[PET-OMat-S (machine-learned potential)] SrLaRu2Ge2 (space group P4mm), Ga substituting for Ge (site 1 of 2), 1 in 8: ΔE_sub = 0.5 eV
[PET-OMAD-S (machine-learned potential)] Zr3Ti3GaSb2 (space group P-62m), Pb substituting for Sb, 1 in 6: ΔE_sub = 1.4 eV